Computed values

Crystal & Symmetry & Case & Method & Remark & Result \\
\hline
WSiGe(010) surface & Pmmn, No. 59 & 12.1 Å film & r²SCAN & - & average DOS within approximately ±0.2 eV of the Fermi level 0.501 states/eV per atom \\
indium(II) telluride(110) surface & Fm3̄m, No. 225 & 17.4 Å film & LDA & doubtful & average DOS within approximately ±0.2 eV of the Fermi level 0.510 states/eV per atom \\
PtNiGeSi(010) surface & Pmc2₁, No. 26 & 5.9 Å film & PBEsol & - & average DOS within approximately ±0.2 eV of the Fermi level 0.623 states/eV per atom \\
nickel monosilicide(110) surface & Pmmn, No. 59 & 6.6 Å film & PBEsol & - & average DOS within approximately ±0.2 eV of the Fermi level 0.313 states/eV per atom \\
rock-salt zirconium(III) nitride(001) surface & Fm3̄m, No. 225 & 9.1 Å film & rev-vdW-DF2 & - & average DOS within approximately ±0.2 eV of the Fermi level 0.464 states/eV per atom \\
Ta₃Ge₄Si₂(001) surface & C222, No. 21 & 13.4 Å film & PBE & - & average DOS within approximately ±0.2 eV of the Fermi level 0.653 states/eV per atom \\
ordered CuIn₀.₅Al₁.₅ & Fmm2, No. 42 & - & PBE & - & average DOS within approximately ±0.2 eV of the Fermi level 0.363 states/eV per atom \\
γ''-Ni3Nb & I4/mmm & (100) surface, 7.3 Å film & PBE & - & average DOS within approximately ±0.2 eV of the Fermi level 1.050 states/eV per atom \\
palladium & - & (111)-oriented film, about 13 Å thick, with Ru for the outermost Pd & PBEsol & - & average DOS within approximately ±0.2 eV of the Fermi level 1.649 states/eV per atom \\
ordered TaW₀.₅Mo₁.₅ & Amm2, No. 38 & - & PBEsol & - & average DOS within approximately ±0.2 eV of the Fermi level 0.510 states/eV per atom \\
Mn2AlSb & P21 & - & PBE & - & average DOS within approximately ±0.2 eV of the Fermi level 0.511 states/eV per atom; spin polarization around the Fermi energy -42.50 %; largest atomic spin magnetic moment 2.346 μ_B \\
rock-salt TaC & Fm-3m & (001) surface, 11.1 Å film & WC & - & average DOS within approximately ±0.2 eV of the Fermi level 0.324 states/eV per atom \\
Si2CGe & Pmn21 & - & r²SCAN & - & average DOS within approximately ±0.2 eV of the Fermi level 0.094 states/eV per atom \\
B11 ZrAg & P4/nmm & (100) surface, 6.9 Å film & PBEsol & - & average DOS within approximately ±0.2 eV of the Fermi level 0.942 states/eV per atom \\
eta-AuSn₄ & Ccce, No. 68 & - & r²SCAN & - & average DOS within approximately ±0.2 eV of the Fermi level 0.412 states/eV per atom \\
elemental iron & - & (001)-oriented film, about 13 Å thick & MS2 & - & average DOS within approximately ±0.2 eV of the Fermi level 0.969 states/eV per atom; spin polarization around the Fermi energy 8.10 %; largest atomic spin magnetic moment 3.040 μ_B \\
WMoN & P2/m & - & RPBE & - & average DOS within approximately ±0.2 eV of the Fermi level 0.559 states/eV per atom \\
elemental antimony & - & (101̄1)-oriented film, about 11 Å thick & PBE+D3(BJ) & doubtful: a label or description may not fit the structure that was computed & average DOS within approximately ±0.2 eV of the Fermi level 0.139 states/eV per atom \\
NiSi2P3 & - & (010) film, about 11 Å thick (on the ordered crystal's own axes), with Sb for the outermost P & PBEsol & - & average DOS within approximately ±0.2 eV of the Fermi level 0.432 states/eV per atom \\
Ag₂CuSn(100) surface & Pmn2₁, No. 31 & 4.6 Å film & r²SCAN & - & average DOS within approximately ±0.2 eV of the Fermi level 0.470 states/eV per atom \\
Fe₃Sn & - & (0001)-oriented film, about 8 Å thick & PBEsol & - & average DOS within approximately ±0.2 eV of the Fermi level 0.747 states/eV per atom; spin polarization around the Fermi energy -29.53 %; largest atomic spin magnetic moment 2.368 μ_B \\
tellurium & Pm3̄m, No. 221 & - & PBE & - & average DOS within approximately ±0.2 eV of the Fermi level 0.575 states/eV per atom; avg. Fermi velocity vF 15.55 10⁵ m/s \\
Ti₂GaSi(010) surface & Pmc2₁, No. 26 & 10.2 Å film & PBE & - & average DOS within approximately ±0.2 eV of the Fermi level 1.088 states/eV per atom \\
Heusler NbRu₂Al & - & - & r²SCAN & - & average DOS within approximately ±0.2 eV of the Fermi level 0.042 states/eV per atom \\
Si₅CGe₄(112̄0) surface & R3m, No. 160 & 5.6 Å film & LDA & - & average DOS within approximately ±0.2 eV of the Fermi level 0.323 states/eV per atom \\
TaNbC & P3m1 & - & PBE & - & average DOS within approximately ±0.2 eV of the Fermi level 0.286 states/eV per atom \\
ordered PtGe₀.₅Si₀.₅(010) surface & Pmc2₁, No. 26 & 6.0 Å film & r²SCAN & doubtful & average DOS within approximately ±0.2 eV of the Fermi level 0.506 states/eV per atom \\
aluminium & - & - & PBE & - & average DOS within approximately ±0.2 eV of the Fermi level 0.392 states/eV per atom; avg. Fermi velocity vF 15.04 10⁵ m/s \\
Ta3CN2 & Cm & (010) surface, 5.9 Å film & PBEsol & - & average DOS within approximately ±0.2 eV of the Fermi level 0.603 states/eV per atom \\
W₂CoB₂(100) surface & Immm, No. 71 & 4.7 Å film & PBEsol & - & average DOS within approximately ±0.2 eV of the Fermi level 0.841 states/eV per atom \\
rock-salt nickel monohydride & - & - & r²SCAN & - & average DOS within approximately ±0.2 eV of the Fermi level 0.397 states/eV per atom; avg. Fermi velocity vF 4.321 10⁵ m/s \\
gold & - & (111)-oriented film, about 12 Å thick, with Pd for the outermost Au & PBE & doubtful & average DOS within approximately ±0.2 eV of the Fermi level 0.566 states/eV per atom \\